Computed values

compound	system	method	remark	formation plus migration energy for long-range diffusion, from the lowest-energy site, charge state +1 [eV]
hydrogen interstitial (H_i) in a-InGaZnO4 quenched at a rate of 270 K/ps	168-atom sample no. 6, Fermi level at the conduction band minimum, against ½H2	HISS	a learned potential made the glass; the activation energy is too high, to judge by measurements	0.41